DFT results

* (101) surface of α-cristobalite SiO2 with 4.9 Q³ silanols/nm², band of the O-H stretch of hydrogen-bonded OH bonded to Si (the highest in wavenumber of 3 such; one mode per cell) at the reacting site after the step O-H* + Si(nPr)(OMe)3 → O-Si(nPr)(OMe)2* + MeOH, 1.6 nm² cell: r2SCAN+rVV10 (remark: such values missed their lab check in r2SCAN+rVV10; the product may have lower forms) harmonic wavenumber 3632 cm-1, harmonic wavenumber with deuterium substituted for hydrogen 2646 cm-1
* Si(100)-(2×1) with 0.5 ML OH and 0.5 ML H (one of each on every dimer, OH all on one side of the row), band of the N-C stretch of CH3 bonded to N (mixed with the C-C stretch of CH3 bonded to C; the lower in wavenumber of 2 such; 3 modes per cell) at the reacting site after the step O-H* + Hf(NEtMe)4 → O-Hf(NEtMe)3* + HNEtMe, 1.2 nm² cell: r2SCAN+rVV10 (remark: the product may have lower forms) harmonic band position averaged over modes with intensities as weights 1007 cm-1